{"formula": "trigonal CoAuSn2", "sg": "P-3m1, trigonal", "case": "Fe atom occupying a Co lattice site, 1 in 9", "xc": "r2SCAN+rVV10", "density of states within about 0.4 eV of the Fermi energy [states/eV per atom]": 0.544, "spin polarisation in the vicinity of the Fermi level [%]": 0.45, "largest local spin magnetic moment μ_spin [μB]": 2.531}
{"formula": "tetragonal Ta2VO6", "sg": "P4_2/mnm, tetragonal", "case": "Te atom occupying a Ta lattice site, 25% Te", "xc": "HISS", "remark": "not the ground state; doubtful", "calculated max. energy gap near E_F [eV]": 2.281}
{"formula": "CaYSc2Se4", "sg": "P2/m", "case": "neutral Se vacancy (next to 1 Ca, 3 Sc and 2 Y), 32-atom cell, from the pure elements", "xc": "HSE06", "remark": "doubtful: it includes the strain energy of another functional's geometry", "formation enthalpy [eV]": 4.1}
{"formula": "hexagonal HfZrSnN", "sg": "P-6m2, hexagonal", "case": "neutral Zr antisite on the Hf site, 32-atom cell", "xc": "r2SCAN+rVV10+SOC", "density of states within about 0.4 eV of the Fermi energy [states/eV per atom]": 0.421}
{"formula": "monoclinic Fe9Ge(010) surface", "sg": "C2/m, monoclinic", "case": "6.0 Å film", "xc": "r2SCAN", "net magnetic moment μ [μB per atom]": 2.5}
{"formula": "triclinic Y3CuAl3", "sg": "P-1, triclinic", "case": "Ge atom occupying an Al lattice site (next to 2 Al), 1 in 12", "xc": "HSE06", "energy of substitution [eV]": -1.3}
{"formula": "orthorhombic Pt5NiGeSi2(010) surface", "sg": "Amm2, orthorhombic", "case": "17.3 Å film", "xc": "PBEsol", "surface energy [J/m2]": 1.8}
{"formula": "Sc3RuPt2", "case": "(10-10) film, about 12 Å thick ({211} on the underlying cubic axes), with Ir for the outermost Pt", "xc": "HSE06", "calculated band gap [eV]": 0.0}
{"formula": "trigonal YCo2P2", "sg": "P-3m1, trigonal", "xc": "r2SCAN", "length of lattice vector a [Å]": 3.715, "unit-cell parameter c [Å]": 6.357}
{"formula": "trigonal AuSb4Te7", "sg": "P-3m1, trigonal", "case": "Sn atom occupying a Sb lattice site (site 2 of 2), 1 in 12", "xc": "r2SCAN+rVV10", "density of states within about 0.4 eV of the Fermi energy [states/eV per atom]": 0.372}
{"formula": "hexagonal CoIn6Bi2(10-10) surface", "sg": "P-62m, hexagonal", "case": "6.9 Å film", "xc": "PBEsol+DMFT", "long-time d-shell moment in the paramagnet (maximum over sites) [μB]": 0.459, "instantaneous d-shell moment (maximum over sites) [μB]": 1.465, "mass enhancement factor": 1.305}
{"formula": "L10 VIr(101) surface", "case": "17.4 Å film", "xc": "r2SCAN+D3(BJ)-ATM", "E_vac − E_F [eV]": 4.6}
{"formula": "orthorhombic ScVO4", "sg": "Cmcm, orthorhombic", "xc": "r2SCAN", "conduction-band effective mass [m_0]": 1.17}
{"formula": "orthorhombic CdHg2STe2", "sg": "Imm2, orthorhombic", "case": "Au atom occupying a Hg lattice site (next to 4 Te), 1 in 10", "xc": "r2SCAN", "length of lattice vector a [Å]": 4.427, "cell length b [Å]": 4.496, "unit-cell parameter c [Å]": 19.05, "average of the 4 shortest interatomic distances from the doping site [Å]": 2.704, "change in average atomic volume [%]": -1.138}
{"formula": "rhombohedral IrNiSi4", "sg": "R-3m, rhombohedral", "xc": "HSE06", "density of states within about 0.4 eV of the Fermi energy [states/eV per atom]": 0.185}
{"formula": "orthorhombic Zr3SnN", "sg": "Cmcm, orthorhombic", "case": "Ge atom occupying a Sn lattice site, 1 in 6", "xc": "HSE06", "energy of substitution [eV]": -0.5}
{"formula": "tetragonal Ru6IrAg", "sg": "P4/mmm, tetragonal", "case": "neutral Ag monovacancy, 32-atom cell, from the pure elements", "xc": "HSE06", "remark": "doubtful: it includes the strain energy of another functional's geometry", "formation enthalpy [eV]": 1.6}
{"formula": "Nb2Mo2CN3", "sg": "P2/m", "case": "(110) surface, 10.2 Å film", "xc": "r2SCAN", "density of states within about 0.2 eV of the Fermi energy [states/eV per atom]": 0.493}
{"formula": "SrLaFeSnO6", "sg": "Pc", "case": "Mn substituting for Fe, 1 in 4", "xc": "r2SCAN", "remark": "not the ground state", "total spin magnetic moment of the cell [μB]": 19, "largest local spin magnetic moment μ_spin [μB]": 4.048}
{"formula": "triclinic HfZrSeTe3", "sg": "P1, triclinic", "xc": "HSE06+D3(BJ)", "density of states within about 0.4 eV of the Fermi energy [states/eV per atom]": 0.114}
{"formula": "tetragonal TiAgZn6", "sg": "P4/mmm, tetragonal", "case": "Au atom occupying a Zn lattice site (next to 2 Ag, 2 Ti and 8 Zn), 1 in 24", "xc": "HSE06", "density of states within about 0.4 eV of the Fermi energy [states/eV per atom]": 0.293}
{"formula": "orthorhombic CsRbTlSb(010) surface", "sg": "Imm2, orthorhombic", "case": "9.3 Å film", "xc": "HSEsol", "calculated band gap [eV]": 0.3}
{"formula": "tetragonal MgTaIr2", "sg": "P4/mmm, tetragonal", "case": "neutral Ta monovacancy, 32-atom cell, from the pure elements", "xc": "HSE06", "remark": "doubtful: it includes the strain energy of another functional's geometry", "formation enthalpy [eV]": 2.1}
{"formula": "Sr3Al11", "sg": "C2/m", "xc": "r2SCAN", "length of lattice vector a [Å]": 13.94, "cell length b [Å]": 10.29, "unit-cell parameter c [Å]": 4.489}